gallium mononitride (GaN) [P6<sub>3</sub>mc, No. 186], Ga PKA, wurtzite, coordinated by 4 N, 192-atom supercell at 0 K, recoil direction about 3° from [000-1] and 69° from the direction to a bonded neighbor, impact parameter 0.2 Å with the N atom 3.2 Å ahead by r²SCAN molecular dynamics (remark: not checked against measurements; an atom ends near the limit at which its site counts as vacant) → displacement threshold energy E<sub>d</sub> for creating a Frenkel pair of any atom 49.1 eV
moly disulfide (MoS<sub>2</sub>), Mo PKA, 2H form, struck atom bound to 6 sulfur atoms, supercell of 150 atoms at 0 K on the r2SCAN+rVV10 lattice, initial momentum approx. 3° off [-1010] and 38° off the direction toward a bonded neighbour, its line passing 1.5 Å from the S site 1.9 Å further on by r²SCAN molecular dynamics (remark: not checked against measurements) → TDE for any surviving defect 41.0 eV
aluminium arsenide (AlAs) [F-43m, No. 216], Al PKA, PKA bonded to 4 As, 144-atom supercell, T = 0 K, recoil about 3° off [-1-1-1] and 68° from the direction to a bonded neighbor, impact parameter 2.1 Å with the As atom 4.2 Å ahead by r²SCAN molecular dynamics (remark: not checked against measurements) → TDE for any surviving defect 8.69 eV, displacement threshold energy E<sub>d</sub> for creating a Frenkel pair of any atom 8.69 eV